Computed values

HSE predicts that CInNSi [P3m1, trigonal] has a calculated electronic band gap of 2.65 eV.

r²SCAN predicts that BCaPt$_3$ [P4mm, tetragonal] has a frequency of the lowest Γ-point optical mode (negative values denote imaginary frequencies) of 91.83 cm^-1.